Simulation summary

SiO2 on Si0.75Ge0.25(110) with the in-plane lattice parameter of the Si0.75Ge0.25 fixed to that of Si, Si dangling bond (backed by three Si, a centre of the Pb family) near the interface, 0.8 Å into the Si0.75Ge0.25 from interface 2 by HISS (remark: one site in one model; shallow levels aren't counted) => stable charge with the Fermi level at the VBM of Si0.75Ge0.25 1 e, stable charge with the Fermi level at the CBM of Si0.75Ge0.25 0.00 e
interstitial H near the Si0.75Ge0.25/Si(001) interface, with the Si0.75Ge0.25 pseudomorphic, 6.8 Å into the Si from interface 1, bonded to 2 Si at charge +1, bonded to 1 Si at charge -1 by TASK (remark: one site in one model; shallow levels aren't counted) => stable charge with the Fermi level at the VBM of Si0.75Ge0.25 1 e, stable charge with the Fermi level at the CBM of Si0.75Ge0.25 -1 e
C on Si's site with added H near the interface of HfO2/SiO2 on Si0.75Ge0.25(001) strained to Si, 3.1 Å into the Si0.75Ge0.25 from interface 1, the upper (001) face of Si0.75Ge0.25 against SiO2 by DFT-HSE06 (remark: one site in one model; shallow levels aren't counted) => stable charge with the Fermi level at the VBM of Si0.75Ge0.25 0.00 e, stable charge with the Fermi level at the CBM of Si0.75Ge0.25 -1 e